DFT results

Co2AuSi4 in R-3m, Ga substituting for Si (10-fold site), 1 in 16; MS2 (remark: doubtful: it includes the strain energy of another functional's geometry); substitution energy 0.43 eV
wurtzite InN in P63mc, Sb substituting for N, 1 in 18; SCAN+rVV10 (remark: doubtful: it includes the strain energy of another functional's geometry); substitution energy 2.93 eV